Computed values

Q: What does PBE0-D3(BJ) on r2SCAN+rVV10 geometries give for the reaction B-N + HBr → B-Br + H-N of one molecule with one B-N bond in SiBCN glass (H atomic fraction 8%, model stoichiometry Si28B24N54C8H10) (one 1.46 Å B–N linkage selected for low TS energy, attack at the B center bearing 2 N and 1 C, leaving N shared by 1 B and 2 Si at 109° and 114° to the linkage) (remark: the same calculation in r2SCAN+rVV10 missed its lab check on reaction energies; the glass is a bond-switching model; this glass's gap and easiest reactions may be those of defects; the molecule falls apart with no barrier; the attacked bond doesn't fully break)?
A: The reaction energy ΔE referenced to the isolated molecule and the bare glass, negative if favorable is -1.31 eV.

Q: What does LAK on r2SCAN geometries give for a Ga atom (bonded to 4 O at 1.83 to 1.87 Å) in a-GaZnO (Ga:Zn = 2:1) (pristine, quenched model 7) (remark: such values missed their lab check; a learned potential made the glass)?
A: The ⁷¹Ga QCC (C_Q) is -13.0 MHz.

Q: What does BEEF-vdW on rev-vdW-DF2 geometries give for an ordered monolayer of the carboxylic acid C9H18O2 (R-COOH → RCOO* + H*, R = octyl, H* on a surface anion) on clean alpha-Al2O3 (1-102) (packing density 4.11 molecules/nm², 1 per supercell) (remark: not checked against measurements)?
A: The grafting energy per molecule from the vapour onto the ungrafted surface (favourable when negative) is -3.10 eV.

Task: estimate the RPBE//rev-vdW-DF2 result for TiBr4* + SiH3* → TiBr3* + SiH3Br* over Si/Ti-terminated C54 TiSi2(131), with the axes ordered a < b < c (remark: a lower path, on which other bonds change too, may exist).
Answer: ΔE‡ from the separately adsorbed reactants 0.96 eV

Q: What does HSEsol give for the Li–Li complex (Li_{Zn}–Li_{Zn}) in ZnO (most stable configuration of each charge state) (remark: the pair may not be bound; not checked against measurements)?
A: The double acceptor level (-2/-1) above E_v is 0.95 eV, the pressure derivative of the (-1/-2) level position above the valence-band maximum is -16 meV/GPa and the pressure coefficient of E_C − ε(-1/-2) is 31 meV/GPa.

Q: What does rev-vdW-DF2 give for the band of the symmetric C-H stretch of CH3 bonded to Si (3 modes per cell) at the reacting site after the step O-H* + SiMe3(NMe2) → O-SiMe3* + HNMe2 on α-quartz SiO2(10-10) slab with vicinal silanols at 7.6 per nm² (lateral cell size 1.3 nm²) (remark: the product may have lower forms)?
A: The mean length of the bonds involved in the stretch is 1.103 angstrom.

Task: estimate the DFT (r2SCAN) result for a Ga atom (bonded to 4 O; 3.90 Å from the defect) at an O vacancy holding one H (charge -1; as H on metal; the missing O was bonded to 1 In and 2 Ga; nearest metals In at 1.8 Å, Ga at 1.8 Å, Ga at 2.4 Å, Zn at 2.8 Å and In at 2.9 Å) in amorphous In-Ga-Zn oxide (In:Ga:Zn = 2:3:1) (remark: not checked against measurements; a learned potential made the glass; metals trap two of the electrons, and in HSE06 such forms are almost never as stable as charge +1; without the cell's charged background, about 0.2 eV higher per unit of positive charge; with the core hole its sign may differ).
Answer: initial-state chemical shift of the Ga 1s binding energy from its mean in the defect-free film 0.07 eV and Ga 1s BE shift (initial state only, same atom, defective minus pristine) 0.01 eV

Q: What does rev-vdW-DF2//r2SCAN+rVV10 give for the reaction O-H* + Mn(EtCp)2 → O-Mn(EtCp)* + EtCpH (first ligand exchange) on hydroxylated m-HfO2(-111) (2.3 terminal OH nm⁻², 2.3 bridging OH nm⁻²) (1.31 nm² slab cell) (remark: not checked against measurements; a bond of the adsorbed molecule has already changed; the gas's spin state is unsure)?
A: The precursor-state adsorption energy before reaction (negative = bound) is -1.20 eV.

Q: What does hybrid DFT (HSE06) give for B on Si's site next to Ge on Si's site in β-Si3N4 [P63/m] (in its lowest form at each charge) (remark: not checked against measurements)?
A: The acceptor ionization energy (-1/0) is 0.85 eV, the pressure derivative of the (0/-1) level position above the valence-band maximum is -2 meV/GPa and the pressure coefficient of E_C − ε(0/-1) is 16 meV/GPa.

Task: estimate the DFT (r2SCAN) result for W diffusion along the Σ7 (21-30)[0001] symmetric tilt grain boundary in hcp Ru (remark: this method missed its lab check).
Answer: energy of the segregated solute minus that at its most stable site in bulk Ru -0.34 eV

Q: What does DFT (r2SCAN) give for an In atom (bonded to 5 O; to 6 O without the defect; 3.43 Å from the defect) at an O vacancy (charge 0; the missing O was bonded to 3 In; nearest metals In at 1.9 Å, In at 2.0 Å, In at 2.5 Å, Zn at 3.0 Å and Zn at 3.1 Å) in a-InZnO (In:Zn = 2:1) (remark: not checked against measurements; a learned potential made the glass; with the core hole its sign may differ)?
A: The initial-state chemical shift of the In 1s binding energy from its mean in the defect-free film is 0.43 eV and the In 1s BE shift (initial state only, same atom, defective minus pristine) is 0.23 eV.

Q: What does PBEsol ΔSCF on r2SCAN geometries give for N on O's site next to Ta on Zr's site in monoclinic ZrO2 [P21/c] (charge 0, on the O site with 4 Zr at 2.15 to 2.27 Å, atom: Ta with 1 N at 1.98 Å and 6 O at 1.98 to 2.23 Å, part of the defect) (remark: such values missed their lab check, which had only other elements; the frozen core may make Ta's shifts 10 to 20% too large)?
A: The Ta 4f XPS chemical shift vs. Ta on the Zr site (q = +1) is -0.76 eV.

Task: estimate the optB88-vdW//rev-vdW-DF2 result for the decomposition of surface-bound CHCCHCHO to surface-bound CHCHCCH and oxygen adatom on Pt(111) (remark: not checked against measurements).
Answer: ΔE_r (each adsorbed species calculated separately) 0.52 eV

Task: estimate the RPBE ΔSCF on r2SCAN+rVV10 geometries result for a C atom (in C2H5; bonded to 2 H and C, and to 2 W of the surface) of the adsorbed product of the step ZnEt2 → ZnEt* + Et* on W(110), with half a layer of O in threefold hollows (2×1) (coverage 0.88 per nm²) (remark: its lab check passed, but had no case like this; the product may have lower forms).
Answer: E_B(C 1s) (E_F = 0, calibrated to one experimental line) 283.78 eV

Q: What does DFT (r2SCAN) give for one impact of a neutral 15 eV Ar atom on Si(100)-(2×1), with one H on each dimer atom (incident along the normal, aimed at a point 0.1 Å from the middle of the widest gap between the top atoms, on a line that passes 1.91 Å from Si 1.2 Å below the top and 0.15 Å from Si 2.5 Å below the top, slab at 0 K, at the moment of the greatest force on the projectile) (remark: not checked against measurements; one trajectory, not a mean)?
A: The potential energy referenced to the undisturbed surface and a distant projectile is 9.36 eV.

Q: What does harmonic transition-state theory on r2SCAN+rVV10//rev-vdW-DF2 give for the reaction AlH3(N(CH3)3)* → AlH2(N(CH3)3)* + H* on Al-terminated Al3Ta(110) precovered with 7.2 Cl per nm² (1.4 nm² cell) (remark: the same calculation in rev-vdW-DF2 missed its lab check on clean surfaces' barriers; the layer has a lower arrangement that the search missed; the surface itself rearranges; may include a further rebuilding of the surface; may be too fast, as any rise to the separated fragments isn't counted)?
A: The log10(reaction probability per collision from the gas) at 300 °C, site blocking by the layer ignored is 0.0.

Q: What does rev-vdW-DF2 give for O3 on Rh(100) (remark: a stray imaginary mode, so a lower structure may lie near; some starts fell apart, so it may be short-lived)?
A: The change in zero-point vibrational energy (ZPVE) upon adsorption is -0.01 eV, the q_ads (Bader) is -0.93 e, the work function change upon adsorption at one adsorbate per 1.16 nm² is 0.21 eV and the wavenumber of the stiffest harmonic adsorbate mode is 641 1/cm.

Task: estimate the r2SCAN+rVV10 result for the reaction As-Se + H2 → As-H + H-Se of one molecule with one As-Se bond in amorphous phase of As2Se3 (attack at the As of one AsSe3 unit, 2.45 Å bond taken as typical, leaving Se shared by 2 As with a bridging angle of 85°) (remark: a learned potential made the glass).
Answer: theoretical band gap at Γ of the host cell before the molecule is added 1.42 eV, theoretical reactant-state energy gap of the cell at the Gamma point (molecule alongside) 1.43 eV, theoretical transition-state band gap at Γ 1.11 eV and theoretical Γ–Γ gap of the periodic cell in the product configuration 1.40 eV

Q: What does RPBE give for the Σ5 (310) symmetric tilt grain boundary about the [001] axis in L12 Al3Sc, with Ta substituting for Al (solute concentration per unit boundary area: 0.95 nm⁻²) (remark: not checked against measurements)?
A: The segregation energy at the most favorable site relative to the corresponding bulk Al3Sc site, negative if segregating is -1.33 eV.

Q: What does DFT (r2SCAN) give for oxygen vacancy near the interface of (110)-oriented GaAs with HfO2 (2.0 Å inside the amorphous HfO2 layer from interface 1, the top (110) GaAs face, 3 Hf neighbours bonded) (remark: one site in one model; a lower structure may be missing; the same calculation in HSE06 missed its lab check)?
A: The +2/+1 trap level above the GaAs valence band edge is 0.04 eV.

Task: estimate the ωB97M-V//ωB97X-D3(BJ) result for the gas-phase reaction HfFI3 + HF → HfF2I2 + HI.
Answer: Eckart tunneling correction factor for the highest transition state at 100 °C 1.1, Eckart tunneling correction factor for the highest transition state at 200 °C 1.1, Eckart tunneling correction factor for the highest transition state at 300 °C 1 and Eckart tunneling correction factor for the highest transition state at 400 °C 1

Q: What does ωB97X-D3(BJ) give for the transition state of the gas-phase protolysis RhCl3 + CH3SH → Rh(CH3S)Cl2 + HCl (triplet path)?
A: The length of the breaking Rh–Cl bond is 2.54 angstrom, the Mayer bond order of the breaking Rh–Cl bond is 0.52, the length of the breaking H–S bond is 1.85 angstrom, the Mayer bond order of the breaking H–S bond is 0.29, the length of the developing rhodium–sulfur bond is 2.24 angstrom and the Mayer bond order of the forming Rh-S bond is 1.00.

Q: What does r2SCAN+rVV10 give for interstitial Mn in tetragonal MgZnSe2 [P-4m2] (alloy with an ordered atomic arrangement)?
A: The d_NN(Mn–Se) at q = +2 is 2.48 angstrom, the d_NN(Mn–Se) at q = +1 is 2.44 angstrom and the d_NN(Mn–Se) at q = 0 is 2.37 angstrom.

Q: What does r2SCAN+rVV10 on r2SCAN geometries give for an excess Ir atom in non-crystalline SrTiO3 (q = -1 e, Fermi level in mid-gap, arithmetic mean over the global-minimum sites of the cells) (remark: not checked against measurements; a learned potential made the glass)?
A: The dissolution energy relative to bulk Ir is 3.66 eV and the formation energy with μ_Ir set to the energy of an isolated Ir atom is -3.91 eV.